Calculated properties

Q: What does r²SCAN give for Be11Al2C7 in R3m, no. 160?
A: The computed smallest direct gap is 2.07 eV.

Task: estimate the HSE06 result for KNaS in Pnma, no. 62.
Answer: computed smallest direct gap 3.70 eV

Q: What does r²SCANh give for CdAs2O6 in P-31m, no. 162?
A: The computed smallest direct gap is 4.54 eV, the density ρ is 6.03 g cm⁻³ and the energy relative to competing phases is -64 meV/atom.

Q: What does r²SCAN give for Ba2Hg7Te8 in P422, no. 89?
A: The computed smallest direct gap is 1.36 eV.